{"formula": "monoclinic HfO2", "sg": "P21/c", "case": "S on O's site next to Ti on Hf's site, charge +1, spin 1/2, on the O site with 3 Hf at a mean 2.08 Å, about C1 symmetry, nucleus: S with 1 O at 2.27 Å, 1 Ti at 2.32 Å and 3 Hf at 2.49 to 2.87 Å, part of the defect and with the most spin", "xc": "r2SCAN on HSE06 geometries", "remark": "this charge is never the stable one", "CQ(³³S) [MHz]": -30.0, "spin density integrated over the atom's Voronoi cell [electrons]": 0.494}
{"formula": "4H-silicon carbide", "case": "Be–S defect pair (Be_Si–S_C), 4H polytype, charge +1, spin 1/2, on the hexagonal site of Si and the quasi-cubic site of C, about C1 symmetry, nucleus: S with 1 Be at 2.09 Å and 3 Si at 2.17 to 2.19 Å, part of the defect, 3.08 Å from the atom with the most spin", "xc": "PBEsol on HSE06 geometries", "CQ(³³S) [MHz]": 9.80, "spin density integrated over the atom's Voronoi cell [electrons]": 0.020}
{"formula": "wurtzite AlN", "sg": "P63mc", "case": "Ga on Al's site next to S on N's site, charge 0, spin 1/2, about Cs symmetry, nucleus: S with 3 Al at 2.21 to 2.25 Å and 1 Ga at 2.36 Å, part of the defect, 2.36 Å from the atom with the most spin", "xc": "HSE", "CQ(³³S) [MHz]": -0.29, "spin density integrated over the atom's Voronoi cell [electrons]": -0.002, "p-orbital spin population in the atom's PAW sphere [electrons]": -0.001}
{"formula": "quartz (silica)", "sg": "P3_221, trigonal", "case": "S–H defect pair (S_O–H_i), charge 0, spin 1/2, about C1 symmetry, nucleus: S with 2 Si at 2.08 to 2.09 Å and 1 H at 2.21 Å, part of the defect, 2.21 Å from the atom with the most spin", "xc": "r2SCAN on HSE06 geometries", "remark": "this charge is never the stable one; the sign means little, as η is near 1", "CQ(³³S) [MHz]": -15.7}